First-principles data

| formula | space group | system | method | remark | result |
|---|---|---|---|---|---|
| Bi₂RuLiO₆ | R3 | - | DFT-LDA | not the ground state; doubtful: the moment doesn't fit the electron count, so bands are partly filled on this k-mesh | calculated occupied-unoccupied gap 0.000 eV |
| In₂BaSb | P4mm | neutral antisite Sb on the In sublattice (SbIn), vs. pure elements, 32 atoms/cell | HSE | doubtful: it includes the strain energy of another functional's geometry | formation energy 0.66 eV |
| SrRbSb | P4/nmm | (100) facet, 14.0 Å thick layer | HSEsol | - | calculated smallest direct gap 1.344 eV |
| Pd₉WMg₂ | P4/mmm | - | GAM | - | density of states within about 0.4 eV of the Fermi energy 0.655 states/eV per atom |
| Pb₇S₅Se₂ | P1̄ | (110) facet, 8.2 Å thick layer | LAK | - | VBM depth below vacuum 4.93 eV |
| Zn₂AuY₃ | P3̄m1 | - | r2SCAN+SOC | - | volume per atom 22.7 Å³ per atom |
| Mg2LaPd | Cmcm | (010) surface, 10.4 Å film | GGA-PBEsol | - | surface energy σ 0.98 J/m^2 |
| Au₃Sb₂ | R3̄m | Pb substitutional on Sb (PbSb), 1 out of 14 | OFR2 | - | density of states within about 0.4 eV of the Fermi energy 0.440 states/eV per atom |